DFT results

Within HSE06 ΔSCF on r2SCAN geometries, an In atom (neighbours O at 2.06, 2.12, 2.15 and 2.17 Å; H at 1.82 Å; nearest metal Zn at 2.95 Å; 1.82 Å from the defect) at interstitial H (charge -1; as H on metal; nearest metals In at 1.8 Å, Ga at 2.7 Å, Ga at 2.7 Å, Zn at 2.8 Å and Zn at 2.9 Å) in amorphous In-Ga-Zn oxide (In:Ga:Zn = 1:3:2) (remark: not checked against measurements; a learned potential made the glass; usually not the lowest form at this charge; without the cell's charged background, about 0.2 eV higher per unit of positive charge) is found to have a core-electron binding energy shift ΔCEBE of In 3d from the In mean in the defect-free film of -0.60 eV.
polar orthorhombic (Pca21) ZrO2 with Ce on 6.25% of the cation sites ((001) film at 0% biaxial strain, one quasi-random Zr30Ce2O64 cell, uniform polarization reversal through the tetragonal structure) was studied in r2SCAN+rVV10, where its mean distance moved by the anions relative to the cations equals 0.556 Å and its effective charge per anion over the polarisation reversal path equals -1.96 e.
Within ωB97M-V//ωB97X-D3(BJ), gaseous CH3SO2CH2 (remark: not checked against measurements) is found to have an adiabatic IE with rearrangement upon ionization of 7.47 eV.
Within RPBE//rev-vdW-DF2, the elementary step AlBr* → Al* + Br* on the Al-terminated (110) surface of Al₃Ti is found to have an E_TS − E_IS, with the adsorbed reactant as initial state of 0.66 eV and an E_a,app (from the gas-phase reactant) of -1.14 eV.